Simulation summary

compound; system; theory; remark; relative contribution of the named vibration to the band [%]
α-cristobalite SiO₂(101) surface with 4.9 single silanol groups per nm²; "band of the bend of OH bonded to Hf and O (mixed with the torsion of OH bonded to Si; bend of OH bonded to Hf and Si; the lower in wavenumber of 2 such; 2 modes per cell) at the reacting site after the step O-HfCl3* + H2O2 → O-HfCl2(OOH)* + HCl (earlier: HfCl4 binds at O-H and loses Cl as HCl), slab model with a cell area of 1.6 nm²"; r2SCAN+rVV10; "the product may have lower forms; less sure, as it couples to atoms that were held"; 46